Task: estimate the DSH result for antimony substituting for mercury in HgGaAlS3Se in P1 (substituted fraction x = 1/5).
Answer: theoretical gap between the highest occupied and lowest unoccupied levels 1.401 eV, total magnetic moment per cell 1 μB and largest on-site spin moment 0.320 μB

Task: estimate the optB88-vdW result for a sheet of ZrV2Te6 in C2/m (1 layer) (remark: doubtful: it includes the strain energy of another functional's geometry).
Answer: enthalpy of formation -0.38 eV/atom

Task: estimate the PET-OMAD-S (machine-learned potential) result for a neutral nitrogen vacancy (site 4 of 4) in V2W3CN4 in P3m1 (vs. pure elements, 40 atoms/cell).
Answer: ΔE_f 2.29 eV

Task: estimate the LAK result for Nb5TaGe4 in P4/m (remark: doubtful: the average over energy may be far from the value at the Fermi level itself, and can even change the other way).
Answer: DOS within ~0.4 eV of E_F 0.498 states/eV per atom

Q: What does r2SCAN give for a neutral scandium vacancy in Sc2Rh6B in Fm-3m (supercell of 36 atoms)?
A: The DOS within ~0.4 eV of E_F is 0.760 states/eV per atom.

Task: estimate the HSE06 result for the (0 1 0) face of SrAu2SnS4 in I222 (11.4 Å thick).
Answer: E_vac − E_VBM 5.98 eV

Q: What does PBEsol give for a neutral Ge vacancy (site 1 of 2) in HfGe2SiO8 in Pm (48-atom cell) (remark: doubtful: the moment doesn't fit the electron count, so bands are partly filled on this k-mesh)?
A: The total magnetic moment per cell is 2.488 μB and the largest on-site spin moment is 0.354 μB.

Q: What does PBEsol give for the (1 1 0) face of YScAgCu in P4mm (9.5 Å thick)?
A: The E_vac − E_F is 3.37 eV.

Q: What does HSE06 give for the (10-11) face of Ti2SnO6 in P-31m (12.4 Å thick)?
A: The mean nearest-neighbour (NN) spacing is 1.880 Å, the separation of the film's two opposite outermost atomic planes is 11.67 Å and the min. internuclear distance is 1.761 Å.

Task: estimate the TM result for Sn2SiGe2 in C2/m.
Answer: DOS within ~0.2 eV of E_F 0.508 states/eV per atom

Task: estimate the r2SCAN result for IrInO4 in P2/c.
Answer: DOS within ~0.4 eV of E_F 0.692 states/eV per atom

Task: estimate the r2SCAN result for Cl substituting for S in Ti4C2SSe in P-6m2 (1 in 4).
Answer: a-axis length 3.240 Å, length of lattice vector c 11.45 Å, mean dopant-site bond length (CN = 6) 2.587 Å and change in average atomic volume 0.641 %

Task: estimate the SCAN+rVV10 result for the (1 1 0) face of Sc2RuSn in P4/mmm (9.1 Å thick) (remark: doubtful).
Answer: DOS within ~0.2 eV of E_F 0.786 states/eV per atom

Task: estimate the PBEsol result for a neutral Ti-on-Hf antisite (site 1 of 3) in Hf5Ti2C7 in P-1 (42-atom cell, from the pure elements).
Answer: ΔE_f 0.37 eV

Task: estimate the rev-vdW-DF2 result for the (11-20) face of TiNb3C3 in R3m (7.7 Å thick) (remark: doubtful: it includes the strain energy of another functional's geometry).
Answer: specific surface energy 3.40 J m⁻²

Task: estimate the PET-OMat-S (machine-learned potential) result for Y2SbTe in R-3m.
Answer: G_VRH 29.21 GPa, Hill Young's modulus E_H 75.55 GPa, elastic constant C11 99.45 GPa, elastic constant C12 34.94 GPa, elastic constant C13 49.54 GPa and elastic constant C33 81.65 GPa